{"compound": "Ru2IrCuAl2(101) surface", "space_group": "P4/mmm", "system": "8.4 Å thin film", "method": "BEEF-vdW", "surface energy [J/m2]": 2.40}
{"compound": "Hf4MoPd3(110) surface", "space_group": "P4/mmm", "system": "4.6 Å thin film", "method": "HSE06", "remark": "doubtful: it includes the strain energy of another functional's geometry", "surface energy [J/m2]": 1.75}
{"compound": "Ba2GaTe4", "space_group": "P21/m", "system": "Bi substitutional on Te (site 2 of 3), substituted fraction x = 1/16", "method": "r²SCAN", "remark": "doubtful: the k-mesh, or the interpolation on it, may be too coarse", "density of states within about 0.4 eV of the Fermi level [states/eV per atom]": 0.267}
{"compound": "Zr4FeCu3", "space_group": "P4/mmm", "system": "neutral vacancy on the Fe sublattice, supercell size: 32 atoms, reference: pure elements", "method": "TM", "remark": "doubtful: it includes the strain energy of another functional's geometry", "defect formation energy [eV]": 1.23}
{"compound": "Ni2AuZn(100) surface", "space_group": "Pmmn", "system": "8.5 Å thin film", "method": "PET-OMat-S (machine-learned potential)", "remark": "doubtful: the cells may differ in a second way, such as a distortion that only some of them made, so their differences needn't come from the stated change", "surface energy [J/m2]": 1.28}
{"compound": "IrRhZnAl", "space_group": "F-43m", "system": "Ag substitutional on Rh, substituted fraction x = 1/8", "method": "PBEsol", "remark": "doubtful", "substitution energy [eV]": 1.19}
{"compound": "Ti5TaC5", "space_group": "P-1", "system": "neutral Ta self-interstitial, supercell size: 33 atoms, reference: pure elements", "method": "PBEsol", "defect formation energy [eV]": 4.48}
{"compound": "β-TaNO", "space_group": "P21/c", "system": "Zr substitutional on Ta, substituted fraction x = 1/8", "method": "r²SCAN", "lattice constant a [Å]": 5.008, "lattice constant b [Å]": 5.093, "lattice constant c [Å]": 5.165, "mean distance from the doped site to its 7 nearest neighbours [Å]": 2.177, "change in volume per atom [%]": 1.540}
{"compound": "Rh2Co3(10-11) surface", "space_group": "R-3m", "system": "11.2 Å thin film", "method": "r²SCAN", "net moment [μB/atom]": 1.55}
{"compound": "NaLuPd6O8", "space_group": "Pm-3", "system": "neutral Na-on-Pd antisite, cell size N_atoms = 32", "method": "r2SCAN+D3(BJ)-ATM", "remark": "doubtful: the moment doesn't fit the electron count, so bands are partly filled on this k-mesh", "net spin moment of the cell [μB]": 0.520, "largest spin moment on one atom [μB]": 0.057}
{"compound": "Mg4AgIn5", "space_group": "P4/mmm", "method": "PET-MAD-S 1.6 (machine-learned potential)", "shear modulus (Hill average) [GPa]": 15.30, "Young's modulus (Hill average) [GPa]": 41.50, "elastic constant C11 [GPa]": 76.74, "elastic constant C12 [GPa]": 33.77, "elastic constant C13 [GPa]": 34.69, "elastic constant C33 [GPa]": 74.43}
{"compound": "Co5Ga4Al(110) surface", "space_group": "P4/mmm", "system": "8.0 Å thin film", "method": "HSEsol", "computed band gap [eV]": 0.00}